MS0 gives Cd substituting for Ga in MgGa2SiN4 (I-42m) (1 in 10) a theoretical widest gap near the Fermi level of 2.579 eV and a theoretical gap between filled and empty levels of 0.087 eV.

DFT-r2SCAN predicts that the point defect W<sub>Ta</sub> (15-fold site) in intermetallic Ta<sub>4</sub>Cr<sub>3</sub> (#65) (1/16 substitution) has a lattice constant a of 4.868 Å, a lattice constant b of 8.429 Å, a lattice constant c of 5.206 Å, a mean distance from the doped site to its 15 nearest neighbours of 2.970 Å and a change in volume per atom of -0.543 %.